amorphous form of InGaZnO$_{4}$, Ga atom (bonded to 5 O at 1.89 to 2.13 Å), no defects, quench #5; LAK on r2SCAN geometries (remark: such values missed their lab check; a learned potential made the glass); quadrupole coupling C_Q of ⁷¹Ga -19.9 MHz
amorphous form of Ga$_{2}$O$_{3}$, Ga atom (bonded to 5 O; 3.27 Å from the defect) at an O vacancy (charge +2; the missing O was bonded to 3 Ga; nearest metals Ga at 2.2 Å, Ga at 2.3 Å, Ga at 2.7 Å, Ga at 3.3 Å and Ga at 3.8 Å); LAK on r2SCAN geometries (remark: such values missed their lab check; a learned potential made the glass); quadrupole coupling C_Q of ⁷¹Ga 7.9 MHz